First-principles data

## ZnSbAsO6 (P-31c, trigonal)
r2SCAN meta-GGA results
electronic permittivity: 3.96
ionic permittivity: 9.33
refractive index: 1.99
birefringence: 0.166
reflectance below the gap: 0.110
electronic polarisability: 11.5 Å³ per formula unit

## Ce3Ga (Pm-3m, cubic)
r2SCAN meta-GGA results
highest mode slope: 5.4 cm-1/GPa
highest mode Gruneisen parameter: 1.90
least Gruneisen parameter of modes from 50 cm-1: -0.2
bulk modulus: 42 GPa

## cubic perovskite RbPdF3
r2SCAN meta-GGA results
volume: 15.9 Å³/atom

## ordered Sr0.5Ca0.5F (R-3m, rhombohedral)
r2SCAN meta-GGA results
remark: may be too low, without LO-TO splitting
highest phonon frequency: 345 cm-1